First-principles data

hybrid DFT (HSE06) gives interstitial oxygen near the interface of an Al2O3 layer on Ga-terminated GaAs(001) (2.4 Å into the GaAs from interface 2, the lower cation-terminated (001) face of GaAs against Al2O3, bonded to 1 As + 1 Ga at charge 0, bonded to 4 Ga at charge -2) (remark: one site in one model; shallow levels aren't counted) a charge state with the lowest formation energy at every Fermi level in the GaAs gap of 0.00 e.